First-principles data

Zr2MnRu (P4/mmm) by r2SCAN -> resistivity times mean free path along worst axis 15.4 ×10⁻¹⁶ Ω m²